{"compound": "low-density amorphous InGaZnO4 (5.24 g/cm³)", "system": "O atom (neighbours Ga at 1.84 Å (which has 4 O), Zn at 1.94 Å (4 O), In at 2.05 Å (3 O); 3.66 Å from the defect) at an O vacancy holding one H (charge 0; as H on metal; the missing O was bonded to 2 In and 2 Zn; nearest metals Zn at 1.8 Å, Zn at 2.0 Å, Ga at 3.3 Å, In at 3.3 Å and In at 3.4 Å)", "method": "HSE06 on r2SCAN geometries", "remark": "not checked against measurements; a learned potential made the glass; it may ionize in a larger cell; this form is never the stable one in HSE06", "Fermi contact coupling A_iso of ¹⁷O [MHz]": -83.0, "principal ¹⁷O hyperfine coupling constant of smallest magnitude [MHz]": -66.0, "intermediate-magnitude principal value of the ¹⁷O hyperfine tensor [MHz]": -66.0, "largest-magnitude ¹⁷O A-tensor principal component [MHz]": -117}
{"compound": "amorphous Ga2O3", "system": "O atom (neighbours Ga at 1.87 Å (which has 4 O), Ga at 1.88 Å (5 O), Ga at 1.99 Å (4 O); 2.6 Å from the defect) at an O vacancy holding one H (charge 0; as H on metal; the missing O was bonded to 3 Ga; nearest metals Ga at 1.5 Å, Ga at 1.7 Å, Ga at 2.7 Å, Ga at 2.8 Å and Ga at 3.4 Å)", "method": "HSE06 on r2SCAN geometries", "remark": "not checked against measurements; a learned potential made the glass; this form is never the stable one in HSE06", "Fermi contact coupling A_iso of ¹⁷O [MHz]": -70.5, "principal ¹⁷O hyperfine coupling constant of smallest magnitude [MHz]": -62.7, "intermediate-magnitude principal value of the ¹⁷O hyperfine tensor [MHz]": -62.9, "largest-magnitude ¹⁷O A-tensor principal component [MHz]": -85.9}
{"compound": "amorphous indium-gallium oxide (1:2 In:Ga)", "system": "O atom (neighbours Ga at 1.84 Å (which has 3 O), Ga at 1.85 Å (4 O), In at 2.21 Å (6 O); 2.74 Å from the defect) at an O vacancy (charge +1; the missing O was bonded to 1 In and 2 Ga; nearest metals Ga at 1.6 Å, In at 1.8 Å, Ga at 2.6 Å, Ga at 3.3 Å and In at 3.4 Å)", "method": "HSE06 on r2SCAN geometries", "remark": "not checked against measurements; a learned potential made the glass; this form is never the stable one in HSE06", "Fermi contact coupling A_iso of ¹⁷O [MHz]": -33.9, "principal ¹⁷O hyperfine coupling constant of smallest magnitude [MHz]": -22.4, "intermediate-magnitude principal value of the ¹⁷O hyperfine tensor [MHz]": -22.9, "largest-magnitude ¹⁷O A-tensor principal component [MHz]": -56.5}
{"compound": "a-InGaZnO (In:Ga:Zn = 1:1:4)", "system": "O atom (neighbours Ga at 1.84 Å (which has 4 O), Ga at 1.85 Å (3 O), Zn at 1.95 Å (4 O); 2.91 Å from the defect) at an O vacancy with one H 2.5 Å away (charge 0; as H on metal; the missing O was bonded to 1 In, 1 Ga and 2 Zn; the metals nearest to the vacant site are Ga at 1.8 Å, Zn at 2.1 Å, In at 2.4 Å, Zn at 2.5 Å and Ga at 3.3 Å)", "method": "LAK on r2SCAN geometries", "remark": "not checked against measurements; a learned potential made the glass; this form is never the stable one in HSE06", "Fermi contact coupling A_iso of ¹⁷O [MHz]": -29.8, "principal ¹⁷O hyperfine coupling constant of smallest magnitude [MHz]": -17.9, "intermediate-magnitude principal value of the ¹⁷O hyperfine tensor [MHz]": -18.1, "largest-magnitude ¹⁷O A-tensor principal component [MHz]": -53.3}